the reaction HCOOH* → CHOH* + O* on Mo(110) precovered with 1.7 (CH3)3CN per nm², 1.75 nm² cell by r²SCAN+rVV10//rev-vdW-DF2 (remark: the same calculation in rev-vdW-DF2 missed its lab check on clean surfaces' barriers; any barrier to entering the layer is left out) → ETS − E(gas-phase reactant) -1.56 eV
H2O* → OH* + H* step on the (111) facet of Ir precovered with 1.9 hfac per nm², 1.61 nm² cell, hfac: hexafluoroacetylacetonate by RPBE//rev-vdW-DF2 (remark: the layer rearranges into a higher form than its reference, and a lower one may exist; any barrier to entering the layer is left out) → ETS − E(gas-phase reactant) 1.14 eV
the reaction HCOOH* → HCOO* + H* on Ru(10-15) precovered with 8.9 CO per nm², 1.35 nm² cell by rev-vdW-DF2 (remark: this method missed its lab check on clean surfaces' barriers; the search may have missed a lower arrangement of the layer; any barrier to entering the layer is left out) → ETS − E(gas-phase reactant) -0.38 eV